Computed values

formula & symmetry & case & theory & remark & displacement of Ni from the lattice site [Å] \\
\hline
zinc-blende GeSi & F-43m & Ni on Ge's site, ordered model, neutral & r2SCAN & rough, as its electronic state depends on the k-points & 0.17 \\